Formula, System, Method, Remark, Energy of the molecule beside the bond before it reacts (relative to the free gas and the empty glass) [eV]
amorphous phase of GeSe, "reaction Ge-Se + H2O → Ge-OH + H-Se of one molecule with one Ge-Se bond, at one 2.47 Å bond picked as typical, with the attacked Ge bonded to 2 Se and 2 Ge, and the leaving Se to 3 Ge at angles of 111° and 116° to the bond", rev-vdW-DF2 on r²SCAN+rVV10 geometries, not checked against measurements; a learned potential made the glass, -0.17